With DFT (r2SCAN), we obtain for K2CaZr3O8 (R3m) an in-plane (ab) hole effective mass of 3.4 m_0 and a m*h,∥c of 15 m_0.
With r2SCAN+rVV10, we obtain for Li3BiO(OH)4·2H2O (P-1) a hole effective mass at 9° from the normal to the bc plane of 2.7 m_0, a hole effective mass mh* at 9° from [010] of 6.5 m_0 and an effective hole mass along the ab-plane normal of 36 m_0.
With r2SCAN+U+rVV10, we obtain for KBaCrCl6 (P-31c) an in-plane (ab) hole effective mass of 20 m_0 and a m*h,∥c of 8.3 m_0.
Calculations on Li5CuF8 (R-3m) with DFT (r2SCAN) yield an in-plane (ab) hole effective mass of 5.3 m_0 and a m*h,∥c of 10 m_0.
With DFT (r2SCAN), we obtain for KZnBr3·2H2O (P21/c) a b-axis hole effective mass of 3.9 m_0, a hole effective mass at 25° from the normal to the bc plane of 5.0 m_0 and an effective hole mass 2° away from the [10−1] direction of 21 m_0.
With DFT (r2SCAN), we obtain for copper tungstate (P-1) a hole mass 20° off the (010) normal of 2.4 m_0, a m* of holes at 34° from the normal to (001) of 6.5 m_0 and a hole effective mass at 36° from the normal to the bc plane of 24 m_0.
Calculations on K3SbSeS3 (R3c) with r2SCAN+rVV10 yield an in-plane (ab) hole effective mass of 2.9 m_0 and a m*h,∥c of 1.1 m_0.
With r2SCAN+rVV10, we obtain for SnBeNa2Cl6 (R3) an in-plane (ab) hole effective mass of 12 m_0 and a m*h,∥c of 3.7 m_0.
With r2SCAN+rVV10, we obtain for C14S4F8 (P2_1/c) a b-axis hole effective mass of 4.8 m_0.
With r2SCAN+U, we obtain for FeP3O11 (C2/c) an effective hole mass along a direction 9° from the a axis of 12 m_0 and a b-axis hole effective mass of 29 m_0.
Calculations on ordered Cd0.5Zn0.5O (Pmn2_1) with DFT (r2SCAN) yield a b-axis hole effective mass of 1.3 m_0, a m*h,∥c of 1.7 m_0 and a hole effective mass along the a axis of 2.2 m_0.
With r2SCAN+rVV10, we obtain for Ge2SiS4 (P2_1/c) a hole effective mass at 6° from the normal to the bc plane of 0.95 m_0, a b-axis hole effective mass of 3.5 m_0 and an effective mass of holes at 6° to the c-axis of 5.3 m_0.
With r2SCAN+rVV10, we obtain for TlYSe2 (P63/mmc) an in-plane (ab) hole effective mass of 0.46 m_0 and a m*h,∥c of 0.18 m_0.
Calculations on NpPa2O7 (R-3m) with DFT (r2SCAN) yield an in-plane (ab) hole effective mass of 7.5 m_0.
Calculations on PbSr4Te5 (I4/mmm) with r2SCAN+rVV10 yield an in-plane (ab) hole effective mass of 0.19 m_0.
Calculations on Li6OF4 (Cmcm) with DFT (r2SCAN) yield a hole effective mass along the a axis of 0.58 m_0.